Calculated properties

* bulk wurtzite (P63mc) AlN: r²SCAN+rVV10 (remark: not checked against measurements) volume per cation 20.70 Å³